Formula, Symmetry, Case, Method, Remark, Surface energy σ [J m⁻²], experiment
tetragonal MgTaNbO6, "P-421m, tetragonal", "(001) surface plane, slab thickness = 9.2 Å", SevenNet-l3i5 (machine-learned potential), -, 1.75, -
rock-salt ZrN, Fm-3m, "(110) surface, 4.8 Å film", PBE, -, 2.69, -
InAl2PAs2, Imm2, "(100) surface, 8.2 Å film", PBE+D3(BJ), doubtful: it includes the strain energy of another functional's geometry, 0.87, -
WC-type niobium nitride, "P-6m2, hexagonal", "(11-20) surface plane, slab thickness = 14.8 Å", PBEsol, doubtful: it includes the strain energy of another functional's geometry, 3.17, -
face-centered cubic cobalt, -, "(110) surface plane, slab thickness = 8.7 Å", MEAM (force field), -, 2.09, "Co (Fm-3m): mean surface energy 2.282 J/m² (high temperature, near melting point)"
orthorhombic platinum digermanide, "Pnnm, orthorhombic", "(010) surface plane, slab thickness = 9.3 Å", SevenNet-0 (machine-learned potential), -, 0.79, -
rhombohedral AlBAs2, "R3m, rhombohedral", "(11-20) surface plane, slab thickness = 5.6 Å", PBE, -, 0.66, -
alpha-cristobalite silica, -, "(001) surface plane, slab thickness = 8.8 Å", PBEsol, -, 2.04, SiO2 (phase not stated): mean surface energy 0.307 J/m² (silica)
MnP-type platinum monogermanide, "Pnma, orthorhombic", "(100) surface plane, slab thickness = 8.6 Å", r2SCAN, doubtful: it includes the strain energy of another functional's geometry, 1.39, -
tetragonal Co2ZrSi2, "I4/mmm, tetragonal", "(100) surface plane, slab thickness = 5.6 Å", PET-OMat-S (machine-learned potential), -, 2.41, -
orthorhombic Ti2SO, "Imm2, orthorhombic", "(010) surface plane, slab thickness = 12.2 Å", PBEsol, "doubtful: the cells may differ in a second way, such as a distortion that only some of them made, so their differences needn't come from the stated change", 1.15, -
monoclinic W2Mo, "C2/m, monoclinic", "(110) surface plane, slab thickness = 9.0 Å", EAM (force field), -, 2.84, -
orthorhombic Zr4CN, "Cmmm, orthorhombic", "(010) surface plane, slab thickness = 7.7 Å", PBEsol, -, 2.11, -
rhombohedral AlGaO3, "R3c, rhombohedral", "(11-20) surface plane, slab thickness = 7.3 Å", PBE, doubtful: it includes the strain energy of another functional's geometry, 1.73, -
cubic thallium chloride, "Fm-3m, cubic", "(001) surface plane, slab thickness = 16.3 Å", WC, doubtful: it includes the strain energy of another functional's geometry, 0.08, -
orthorhombic MgZnO2, "Pmn21, orthorhombic", "(100) surface plane, slab thickness = 4.9 Å", PBE, doubtful: it includes the strain energy of another functional's geometry, 1.34, -
tetragonal PrScAgZn, "P4mm, tetragonal", "(110) surface plane, slab thickness = 4.7 Å", SevenNet-0 (machine-learned potential), -, 0.81, -
NaCl-type neodymium monoxide, -, "(001) surface plane, slab thickness = 5.0 Å", PBE, -, 0.72, -
ReCoP, Pnma, "(010) surface, 3.8 Å film", PBE, -, 2.19, -
orthorhombic molybdenum digermanide, "Pnma, orthorhombic", "(010) surface plane, slab thickness = 7.0 Å", PBE, -, 1.72, -
PtNiGe2, Pmc21, "(010) surface, 11.9 Å film", PBEsol, -, 1.89, -
orthorhombic zinc germanium nitride, -, "(100) surface plane, slab thickness = 13.6 Å", MACE-MPA-0+D3(BJ) (machine-learned potential), -, 1.90, -
monoclinic IrCoSi2, "P21, monoclinic", "(100) surface plane, slab thickness = 9.1 Å", vdW-DF, doubtful: it includes the strain energy of another functional's geometry, 1.92, -
HfTiO4, C2/m, "(001) surface, 7.2 Å film", PBE, doubtful: it includes the strain energy of another functional's geometry, 0.75, -